Simulation summary

Crystal & Case & Method & Ag–N(ring) distance [Å] & Minimum Ag–O(H2O) bond distance [Å] & Longest Ag–water bond distance [Å] \\
\hline
aqueous [Ag(C$_{3}$H$_{4}$N$_{2}$)(H$_{2}$O)$_{2}$]⁺ ion & T-shaped, singlet, ligand bound by 1 ring N, protonated at ring N; ligand, in any protonation state: imidazole & B3LYP-D4/C-PCM with no outer waters & 2.122 & 2.221 & 2.661 \\